TaW7 (Immm)
functional: HSE06
electronic density of states near the Fermi level (within about 0.2 eV): 0.260 states/eV per atom

Sc3Ni2Ag (No. 123), -2.4% (100) biaxial strain
functional: OFR2
electronic density of states near the Fermi level (within about 0.2 eV): 0.700 states/eV per atom

rock-salt CdTe (Fm-3m), +1.6% uniaxial strain along [001], other dimensions held
functional: LDA
electronic density of states near the Fermi level (within about 0.2 eV): 0.515 states/eV per atom
⟨vF⟩: 5.603 10⁵ m/s

HfFe2In (No. 123), keeping the TiFe2In lattice
functional: r²SCAN+SOC
electronic density of states near the Fermi level (within about 0.2 eV): 0.473 states/eV per atom
largest on-site spin moment: 0.999 μB
maximum magnitude of the site-projected orbital moment: 0.020 μB